crystal	symmetry	system	functional	remark	result
orthorhombic Ca₂Sc₂O₅	Pbam	pressure: 6 GPa	ωB97X	-	calculated energy gap 10.3 eV
tetragonal CaAg₆Ge₂	P4/mmm	-2% (001) biaxial strain	SOGGA	-	cell volume per atom 18 Å³ per atom
orthorhombic FePdB₂	Imma	antiferromagnetic order between adjacent (100) planes	PBEsol	-	net spin moment 0.0 μB/atom
Fe3PtPdNi7	Pmmm	-	r2SCAN	-	cell volume per atom 12 Å³ per atom
orthorhombic K₂Al₂O₂TeS	Pmm2	-	r2SCAN	-	E_f -1.6 eV atom⁻¹
rhombohedral Pb₄CdS₂Se₃	R3̄m	-	PBEsol	-	K_0 60 GPa
monoclinic MnCoO₄	P2₁	-	HSE06+D3(BJ)	-	net spin moment 0.7 μB/atom
monoclinic ordered GeS₁.₅Se₀.₅	Cm	-	vdW-DF-C09	-	cell volume per atom 25 Å³ per atom
tetragonal Ba₂AgSbO₆	I4/m	[001] axis strained uniaxially by -1.2%	HSE06	-	avg. transverse strain ε_T 0.317 %
monoclinic CrV₃P₄	Pm	-1% (001) biaxial strain	PBEsol	-	strain energy E_s 2.599 meV per atom; average of the two in-plane principal stresses (tension taken as positive) -3.224 GPa
orthorhombic PbSnS₂	Amm2	+1% (001) biaxial strain	evGW@r2SCAN	doubtful: the k-points may have missed a band edge, or a crossing of bands	calculated min. direct gap 1.730 eV
trigonal ordered Mg₀.₃₇₅Hg₀.₁₂₅Zn₀.₅Se	P3m1	-3% (0001) biaxial strain	HSE06	-	calculated energy gap 1.5 eV